Calculated properties

DFT-PBEsol run on individual Rh atom on the (0001) surface of Zr finished: nearest-neighbour distance to Zr at the saddle point for the most facile hop = 2.46 Å, adatom height at the transition state of the easiest hop, relative to the clean surface's outermost atom = 1.75 Å, abs(ms) of the adatom from Hirshfeld partitioning, saddle point of the lowest-barrier hop = 0.00 μ_B